intermetallic ZrTi2Pd (#123) | DFT-r2SCAN | closest Ti–Pd contact distance: 2.74 Å | closest Zr–Ti contact distance: 2.97 Å
K2U2HfTe6 (C2/m) | r2SCAN+rVV10 | closest Hf–Te contact distance: 2.92 Å | closest U–Te contact distance: 3.14 Å | closest K–Te contact distance: 3.46 Å
intermetallic ScMgIrPt (#99) | DFT-r2SCAN | closest Mg–Ir contact distance: 2.73 Å | closest Mg–Pt contact distance: 2.74 Å | closest Sc–Ir contact distance: 2.74 Å
RhZn2Ge (rhodium zinc germanide) (#194) | DFT-r2SCAN | closest Rh–Ge contact distance: 2.39 Å | closest Rh–Zn contact distance: 2.63 Å
Cs3KTc2O8 (cesium potassium technetium oxide) (#12) | DFT-r2SCAN | closest Tc–O contact distance: 1.75 Å | closest K–O contact distance: 2.68 Å | closest Cs–O contact distance: 2.90 Å
KAgInBr6 (potassium silver indium bromide) (#149) | r2SCAN+rVV10 | closest In–Br contact distance: 2.68 Å | closest Ag–Br contact distance: 2.74 Å | closest K–Br contact distance: 3.22 Å
LaTaSe3 (lanthanum tantalum selenide) (#12) | DFT-r2SCAN | closest Ta–Se contact distance: 2.60 Å | closest La–Se contact distance: 3.03 Å
intermetallic HfCoPd2 (#123) | DFT-r2SCAN | closest Hf–Co contact distance: 2.75 Å | closest Pd–Pd contact distance: 2.75 Å
V12Ga3Si (Pmmm) | DFT-r2SCAN | closest V–V contact distance: 2.30 Å | closest V–Si contact distance: 2.59 Å | closest V–Ga contact distance: 2.65 Å
intermetallic Mg7Au2Ga (#156) | DFT-r2SCAN | closest Mg–Au contact distance: 2.66 Å | closest Mg–Ga contact distance: 2.74 Å | closest Mg–Mg contact distance: 2.91 Å
intermetallic Sc5HfPt6 (#71) | DFT-r2SCAN | closest Hf–Pt contact distance: 2.79 Å | closest Sc–Pt contact distance: 2.81 Å
CaZnVF6 (calcium zinc vanadium fluoride) (#163) | r2SCAN+U | closest Zn–F contact distance: 2.03 Å | closest V–F contact distance: 2.08 Å | closest Ca–F contact distance: 2.28 Å
Co2SnAs (P21/c) | DFT-r2SCAN | closest Co–As contact distance: 2.27 Å | closest Co–Sn contact distance: 2.52 Å
Tl2ScPuS4 (thallium scandium plutonium sulfide) (#10) | r2SCAN+rVV10 | closest Sc–S contact distance: 2.61 Å | closest Pu–S contact distance: 2.77 Å | closest Tl–S contact distance: 3.14 Å
intermetallic Nb14MoRu (#65) | DFT-r2SCAN | closest Nb–Mo contact distance: 2.75 Å | closest Nb–Ru contact distance: 2.75 Å | closest Nb–Nb contact distance: 2.83 Å
C17H14BrNO4 (P-1) | r2SCAN+rVV10 | closest H–O contact distance: 0.97 Å | closest H–N contact distance: 1.01 Å | closest C–H contact distance: 1.08 Å | closest C–O contact distance: 1.22 Å | closest C–N contact distance: 1.37 Å | closest C–C contact distance: 1.38 Å
MgMnB14 (magnesium manganese boride) (#74) | DFT-r2SCAN | closest B–B contact distance: 1.74 Å | closest Mn–B contact distance: 2.15 Å | closest Mg–B contact distance: 2.36 Å
NaLiTeSe3 (#11) | r2SCAN+rVV10 | closest Li–Se contact distance: 2.53 Å | closest Te–Se contact distance: 2.68 Å | closest Na–Se contact distance: 2.90 Å
K3Hg2ZnF9 (potassium mercury zinc fluoride) (#164) | DFT-r2SCAN | closest Zn–F contact distance: 2.01 Å | closest Hg–F contact distance: 2.26 Å | closest K–F contact distance: 3.03 Å
NbV3C2As2 (#156) | DFT-r2SCAN | closest V–C contact distance: 2.08 Å | closest Nb–C contact distance: 2.20 Å | closest V–As contact distance: 2.53 Å
Ta2NiP (tantalum nickel phosphide) (#11) | DFT-r2SCAN | closest Ni–P contact distance: 2.18 Å | closest Ta–P contact distance: 2.57 Å
C4H5N3BrCl (P-1) | r2SCAN+rVV10 | closest H–N contact distance: 1.01 Å | closest C–H contact distance: 1.08 Å | closest C–N contact distance: 1.32 Å | closest C–C contact distance: 1.37 Å | closest C–Br contact distance: 1.88 Å | closest H–Cl contact distance: 1.95 Å
BaGa2SiO6 (#15) | DFT-r2SCAN | closest Si–O contact distance: 1.61 Å | closest Ga–O contact distance: 1.84 Å | closest Ba–O contact distance: 2.61 Å
CoSnGe (cobalt tin germanide) (#216) | DFT-r2SCAN | closest Co–Ge contact distance: 2.55 Å | closest Co–Sn contact distance: 2.55 Å
intermetallic Sm3Zn11 (#71) | DFT-r2SCAN | closest Zn–Zn contact distance: 2.47 Å | closest Sm–Zn contact distance: 3.03 Å
Hf5Pd3 (P4/mmm) | DFT-r2SCAN | closest Hf–Pd contact distance: 2.83 Å
intermetallic SrPt6Al12 (#166) | DFT-r2SCAN | closest Pt–Al contact distance: 2.51 Å | closest Sr–Al contact distance: 3.26 Å
LaPd3Ge (lanthanum palladium germanide) (#107) | DFT-r2SCAN | closest Pd–Ge contact distance: 2.43 Å | closest La–Pd contact distance: 3.09 Å
CsAcSeS (R3m) | r2SCAN+rVV10 | closest Ac–S contact distance: 3.01 Å | closest Ac–Se contact distance: 3.13 Å | closest Cs–Se contact distance: 3.59 Å
ScMgSi (scandium magnesium silicide) (#62) | DFT-r2SCAN | closest Mg–Si contact distance: 2.66 Å | closest Sc–Si contact distance: 2.82 Å
AgScP2O7 (#14) | DFT-r2SCAN | closest P–O contact distance: 1.50 Å | closest Sc–O contact distance: 2.02 Å | closest Ag–O contact distance: 2.38 Å
FrCeS2 (francium cerium sulfide) (#194) | r2SCAN+rVV10 | closest Ce–S contact distance: 2.88 Å | closest Fr–S contact distance: 3.57 Å